{"compound": "CuAu-ordered copper indium disulfide", "system": "Si_In center, 1 of 8 replaced", "method": "r2SCAN meta-GGA", "substitution energy E_sub [eV]": 1.63}
{"compound": "SrCaAuAl", "space_group": "#38", "system": "(110) surface plane, 6.2 Å thick film", "method": "HSE06 hybrid DFT", "electron work function [eV]": 3.11}
{"compound": "Ta₂NbRu", "space_group": "#225", "system": "(110) surface plane, 11.3 Å thick film", "method": "SevenNet-0 (machine-learned potential)", "specific surface energy [J m-2]": 2.17}
{"compound": "LaZr₂Ga₂", "space_group": "#139", "system": "(100) surface plane, 8.5 Å thick film", "method": "r2SCAN meta-GGA", "computed electronic band gap [eV]": 0.00}
{"compound": "TiRh₂Sn", "space_group": "#71", "method": "GGA-PBEsol", "cell volume per atom [Å3/atom]": 15.3}
{"compound": "BaSrGeAs₂", "space_group": "#4", "method": "PBEsol+D3(BJ)", "mixing energy relative to Ba₂GeAs₂ and Sr₂GeAs₂ in the P21/c structure [meV atom⁻¹]": 8.979}
{"compound": "V₄GeSiN₂", "space_group": "#187", "method": "GGA-PBEsol", "formation enthalpy [eV atom⁻¹]": -0.89}
{"compound": "CsCaMnCl₆", "space_group": "#5", "method": "r2SCAN+rVV10", "remark": "doubtful", "direction-averaged hole mass mh (harmonic mean) [m₀]": 8.587}
{"compound": "Y₃PtIn₃Sn₂", "space_group": "#189", "system": "(101̄0) surface plane, 6.5 Å thick film", "method": "r2SCAN meta-GGA", "electronic density of states near the Fermi level (within about 0.2 eV) [states/eV per atom]": 0.426}
{"compound": "CaCu₂O₃", "space_group": "#59", "system": "In_Ca center, 1 of 8 replaced", "method": "r2SCAN meta-GGA", "substitution energy E_sub [eV]": 3.16}
{"compound": "BaP₂O₄H₄", "space_group": "#68", "system": "Cl_O center, 1 of 16 replaced", "method": "HSE06+D3(BJ)", "computed highest occupied to lowest unoccupied eigenvalue gap [eV]": 2.334, "total magnetic moment per cell [μ_B]": 1, "largest on-site spin moment [μ_B]": 0.153}
{"compound": "Ir₃Ni", "space_group": "#187", "system": "Ni_Ir× center (next to 9 Ir and 3 Ni), 36 atoms/cell", "method": "GGA-PBEsol", "electronic density of states near the Fermi level (within about 0.4 eV) [states/eV per atom]": 1.385}
{"compound": "Li6S2Se", "space_group": "I4/mmm", "system": "(101) surface, 11.9 Å film", "method": "GGA-PBEsol", "ionization potential (IP) [eV]": 5.04}
{"compound": "KTe", "space_group": "P63/mmc", "system": "(11-20) surface, 11.1 Å film", "method": "DFT-LDA", "remark": "doubtful: it includes the strain energy of another functional's geometry", "specific surface energy [J m-2]": 0.32}
{"compound": "MgHg3Te4", "space_group": "R3m", "system": "(11-20) surface, 4.6 Å film", "method": "GGA-PBEsol", "computed Eg^dir [eV]": 1.599}
{"compound": "La₂GeMoO₈", "space_group": "#82", "system": "v_Ge× center, 48 atoms/cell", "method": "DFT-LDA", "total magnetic moment per cell [μ_B]": 4, "largest on-site spin moment [μ_B]": 0.790}
{"compound": "Ti₃V₂N₄", "space_group": "#12", "method": "BEEF-vdW", "remark": "doubtful: it includes the strain energy of another functional's geometry", "formation enthalpy [eV atom⁻¹]": -1.37}
{"compound": "HfTaSi", "system": "(100)-cut slab, slab thickness of about 11 Å, indexed in the ordered cell, Ta atoms nearest the surface replaced with Zr", "method": "GGA-PBEsol", "computed electronic band gap [eV]": 0.00}
{"compound": "MgGa₂SnN₄", "space_group": "#6", "system": "Oᵢ× center, 32 atoms/cell", "method": "HSE06 hybrid DFT", "largest atomic shift in the host crystal [angstrom]": 0.492}
{"compound": "Rb₂VF₂Cl₄", "space_group": "#12", "system": "(110) surface plane, 16.8 Å thick film", "method": "GGA-PBEsol", "EA [eV]": 5.08}
{"compound": "CaFeCoC₂", "space_group": "#119", "system": "Cd_Ca center, 1 of 5 replaced", "method": "r2SCAN meta-GGA", "substitution energy E_sub [eV]": 3.05}
{"compound": "Ti₂Sn", "space_group": "#194", "method": "PBEsol+U", "remark": "doubtful: the average over energy may be far from the value at the Fermi level itself, and can even change the other way", "electronic density of states near the Fermi level (within about 0.4 eV) [states/eV per atom]": 0.913}
{"compound": "Li₂TlI₂Cl", "space_group": "#121", "method": "DFT-LDA", "remark": "doubtful: the cell and its end members may not have kept one structure", "mixing energy relative to Li₂TlI₃ and Li₂TlCl₃ in the P4̄m2 structure [meV atom⁻¹]": 28.79}
{"compound": "V4Co2Ni3", "space_group": "Fmm2", "method": "PET-OMat-S (machine-learned potential)", "cell volume per atom [Å3/atom]": 11.7}